Calculated properties

Compound, System, Functional, Kinetic energy of the Br along the normal (at 136.81 fs) [eV]
"reconstructed clean monoclinic HfO2(001) in which each replaced O then gave way to 2 Br, at 0.9 per nm²", "recoil ejection of Br from the surface, kick along the outward normal to the Br atom, which has 3 Br-Hf bonds to the surface and lies 0.69 Å below the highest atom, 1.06 nm² cell at 0 K, one trajectory after a recoil of 6.328 eV", r2SCAN molecular dynamics, 1.13